First-principles data

Within r2SCAN+rVV10, aluminum (110)/indium monoselenide (0001) (P-6m2) is found to have a shortest interatomic distance across the interface of 2.85 Å and an interface dipole of -0.08 eV.